{"compound": "the aqueous half-reaction [MnF3(H2O)3] + e⁻ ⇌ [MnF3(H2O)3]⁻", "method": "ωB97M-V/SMD//B3LYP-D4 with no outer waters and a literature proton hydration energy", "remark": "this method missed its lab check; the method's mean absolute error on like measurements is 0.49 V", "standard-state reduction potential referenced to SHE [V]": 0.31}
{"compound": "hexagonal La₂O₃", "system": "point defect V_La, charge -2, spin 1/2, about Cs symmetry, nucleus: O with 4 La at 2.36 to 2.55 Å and 1 O at 2.41 Å, part of the defect, 2.41 Å from the atom with the most spin", "method": "DD-PBE0 on HSE06 geometries", "remark": "this charge is never the stable one; the state is in doubt", "a_iso(¹⁷O) [MHz]": -39.6, "anisotropic ¹⁷O hyperfine coupling constant b (A∥ = a + 2b) [MHz]": -47.3, "quadrupolar coupling constant χ of oxygen-17 [MHz]": -5.36, "atomic spin population (Voronoi partitioning) [electrons]": 0.294}
{"compound": "PH3 adsorbed on Si(100)-(2×1), with one NH2 and one H on each dimer, and every NH2 on the same side of the row", "system": "coverage 0.85 per nm², intact", "method": "r2SCAN+rVV10", "remark": "not checked against measurements", "E_ads (negative for stable adsorption) [eV]": -0.21}
{"compound": "adsorbate-free Mo(110)", "system": "surface Mo atom (bonded to H and 10 Mo; level with the adsorbate-free surface's top heavy atom; one of 4 alike) beside reacted H2Se (split into Se (on Mo) and 2 × H (on Mo)), surface coverage 0.89 nm⁻²", "method": "r2SCAN ΔSCF on r2SCAN+rVV10 geometries", "remark": "its lab check passed, but had no case like this; other products may be lower", "E_B(Mo 3d5/2) (E_F = 0, calibrated to one experimental line) [eV]": 227.75, "Mo 3d5/2 binding energy shift relative to the substrate peak [eV]": -0.15, "initial-state component of the Mo 3d5/2 binding energy shift with respect to the substrate line [eV]": -0.06, "screening component of the substrate-referenced molybdenum 3d5/2 binding-energy shift [eV]": -0.09}
{"compound": "non-crystalline InGaZnO₄", "system": "Ga atom (bonded to 4 O; 2.87 Å from the defect) at an O vacancy holding one H (charge -1; as H on metal; the missing O was bonded to 2 In and 1 Zn; nearest metals In at 2.0 Å, In at 2.1 Å, Zn at 2.4 Å, Ga at 2.8 Å and Ga at 2.9 Å)", "method": "r2SCAN", "remark": "not checked against measurements; a learned potential made the glass; metals trap two of the electrons, and in HSE06 such forms are almost never as stable as charge +1; without the cell's charged background, about 0.2 eV higher per unit of positive charge; with the core hole its sign may differ", "Ga 1s binding energy shift without final-state effects, relative to the Ga average in the defect-free film [eV]": 0.00, "Ga 1s BE shift (initial state only, same atom, defective minus pristine) [eV]": 0.07}
{"compound": "CaAu", "space_group": "Cmcm", "system": "r2SCAN structure, axes a < c < b", "method": "LAK + Boltzmann transport with a constant relaxation time", "remark": "the same calculation in r2SCAN missed its lab check on Hall coefficients for a constant mean free path; a component's sign depends on the scattering that is assumed", "ordinary R_H (B ∥ a, B → 0, 295 K) [×10⁻¹⁰ m³/C]": -0.720, "initial slope dρ_H/dB of the ordinary Hall resistivity for B ∥ b at 295 K (negative if electron-like) [×10⁻¹⁰ m³/C]": 0.242, "ordinary Hall coefficient R_0 in the low-field limit (T = 295 K, H ∥ c, negative for electrons) [×10⁻¹⁰ m³/C]": 0.384, "direction-averaged ordinary low-field Hall coefficient R_H at 295 K (negative for electrons) [×10⁻¹⁰ m³/C]": -0.031}
{"compound": "thermal ALD recipe for Mo₃Si on silicon-terminated Mo₃Si(110) with Mo(N(CH₃)₂)4 dosed before SiH₃Cl", "system": "doses: 10 Pa for 2 s then 100 Pa for 10 s, with 5 s purges", "method": "a mean-field microkinetic model on RPBE//rev-vdW-DF2 (worse than guessing on published processes)", "remark": "this model missed its lab check; growth from the precursor alone may be false; the model has no sink for the precursor's carbon, so any that stays limits growth; some by-products' volatility is assumed; saturation is unsure, as dense layers rebuild the surface; no growth of Mo3Si; that may be false, as this functional puts deposition too far uphill", "net growth per cycle (GPC) of Mo at 100 °C [atoms/nm²]": 0.00, "net growth per cycle (GPC) of Si at 100 °C [atoms/nm²]": 0.00, "net growth per cycle (GPC) of Mo at 200 °C [atoms/nm²]": 0.00, "net growth per cycle (GPC) of Si at 200 °C [atoms/nm²]": 0.00, "net growth per cycle (GPC) of Mo at 300 °C [atoms/nm²]": 0.00, "net growth per cycle (GPC) of Si at 300 °C [atoms/nm²]": 0.00}
{"compound": "tetragonal (P42/nmc) Hf0.5Zr0.5O2 with Ga on 6.25% of the cation sites and F on 3.12% of the anion sites", "system": "stress-free, one quasi-random Hf15Zr15Ga2O62F2 cell", "method": "r2SCAN+rVV10", "remark": "not checked against measurements", "calculated band gap E_g (counting any defect levels) [eV]": 4.7}
{"compound": "Ni(EtCp)2 adsorbed on α-cristobalite SiO2(101) with 4.9 single silanols per nm²", "system": "adsorbed as the whole molecule, 0.61 per square nanometre", "method": "HSE06-D3//r2SCAN+rVV10", "remark": "the same calculation in r2SCAN+rVV10 missed its lab check", "E_ads (negative for stable adsorption) [eV]": -0.97}
{"compound": "4H-SiC", "system": "point defect Nᵢ, total magnetization (μB): 1 for q = 0, 0 for q = -1, metastable minimum for q = 0", "method": "DD-r2SCAN + one-dimensional multiphonon theory with HSE06 coupling", "remark": "the carrier changes its orbital on the way; the carrier moves to other atoms on the way, and a lower barrier may exist; other routes probably dominate; depends on where the coupling is taken; such values missed their lab check badly, and real capture can be far faster", "direct NMP hole capture cross section, 300 K, charge state -1 [cm²]": 2.9e-18}
{"compound": "wurtzite AlN", "space_group": "P6₃mc", "system": "(B_Al–V_N) defect complex, charge +1, atom: B with 3 N at 1.53 Å, part of the defect", "method": "PBEsol ΔSCF on r2SCAN geometries", "remark": "such values missed their lab check, which had only other elements", "B 1s core-level binding energy shift relative to substitutional B on the Al site in charge state 0 [eV]": 0.40}
{"compound": "one magnesium atom replacing silicon in the outermost plane of the silicon-terminated (111) face of TiSi₂ in the C54 structure", "system": "lattice parameters a < b < c, Mg moves off the lattice site on relaxation", "method": "rev-vdW-DF2", "remark": "the clean surface is partly reconstructed", "vertical position of Mg above the clean surface's outermost atoms [angstrom]": 0.60, "off-site displacement of Mg [angstrom]": 0.84, "distance between Mg and the closest Si atom [angstrom]": 2.82, "distance between Mg and the closest Ti atom [angstrom]": 2.85, "atoms-in-molecules (AIM) charge of magnesium [e]": 0.97, "maximum displacement of the host atoms [angstrom]": 0.25}
{"compound": "bare α-Al2O3(0001)", "system": "ordered monolayer of the carboxylic acid C9H18O2 (R-COOH → RCOO* + H*, R = octyl, H* on a surface anion)", "method": "r2SCAN+rVV10 on rev-vdW-DF2 geometries", "remark": "this kind of calculation missed its lab check", "packing density with the lowest energy per molecule among 2.56, 3.41 and 5.11 [molecules/nm²]": 3.41}
{"compound": "the gas-phase dissociative ionization e⁻ + tBu-dad → (CH3)3CNCHCNC(CH3)3 + H⁺ + 2 e⁻", "system": "parent molecule: 1,4-di-tert-butyl-1,4-diazabutadiene", "method": "PBE0-D3(BJ)//ωB97X-D3(BJ)", "reaction threshold energy from thermochemistry at 0 K [eV]": 17.43}
{"compound": "reaction dmap* + NH3* → Hdmap* + NH2* on Ni(111)", "system": "Hdmap: 1-dimethylamino-2-propanol, dmap: 1-dimethylamino-2-propoxide", "method": "rev-vdW-DF2", "remark": "this method missed its lab check", "E_a relative to separately adsorbed reactants [eV]": 1.20}
{"compound": "amorphous Si₃N₄ bearing 4.3 NH₂ and 4.3 NH nm⁻² compared with amorphous SiO₂ bearing 4.1 OH nm⁻²", "system": "initial uptake of HfCl4 after the inhibitor butanal (100 Pa; a full layer wherever it stays), precursor partial pressure 10 Pa", "method": "transition-state theory on r2SCAN+rVV10 (no better than guessing on published processes)", "remark": "this method missed its lab check on sticking probabilities; first steps on ideal surfaces, not a film's selectivity; one patch of a glass that a learned potential made; the slab has a lower form; this approach missed its lab check on selectivity", "orders of magnitude by which the uptake rate on Si₃N₄ exceeds that on SiO₂ at 150 °C": 0.0, "orders of magnitude by which the uptake rate on Si₃N₄ exceeds that on SiO₂ at 250 °C": 0.0, "orders of magnitude by which the uptake rate on Si₃N₄ exceeds that on SiO₂ at 350 °C": 0.0}